Computed values

amorphous InGaZnO4 of low density (4.75 g/cm³), O atom (bonded to 3 In and 1 Zn at 2.09 to 2.23 Å), defect-free, quenched sample 5 | HSE06 on r2SCAN geometries (remark: such values missed their lab check; a learned potential made the glass; the sign means little, as η is near 1) | ¹⁷O C_Q: 2.13 MHz